DFT results

Q: What does DFT (PBE) give for gold in Fm-3m?
A: The elastic constant C44 is 57.23 GPa, the Poisson's ratio (Hill average) is 0.405, the longitudinal speed of sound in a polycrystal is 3.409 km/s, the transverse speed of sound in a polycrystal is 1.361 km/s and the elastic Debye temperature is 175.5 K.
Experiment gives it a C44 of 42 GPa (cubic, single crystal, 296.5 K), a Poisson's ratio of 0.42 (hard drawn), a longitudinal speed of sound of 3.24 km/s (approximate), a transverse speed of sound of 1.2 km/s (approximate) and a Debye temperature of 175 K (resistivity, electrical conductivity).

Task: estimate the DFT (PBEsol) result for CdO in P42/mnm.
Answer: elastic constant C44 16.02 GPa and Poisson's ratio (Hill average) 0.425

Q: What does SevenNet-0 (machine-learned potential) give for ordered ZnS₀.₂₅Se₀.₅Te₀.₂₅ in P3m1?
A: The elastic constant C44 is 17.32 GPa, the Poisson's ratio (Hill average) is 0.343, the longitudinal speed of sound in a polycrystal is 4.040 km/s, the transverse speed of sound in a polycrystal is 1.977 km/s and the elastic Debye temperature is 228.6 K.

Q: What does MACE-MPA-0 (machine-learned potential) give for BaSrHfSnO₆ in P4₂/mmc?
A: The elastic constant C44 is 83.13 GPa.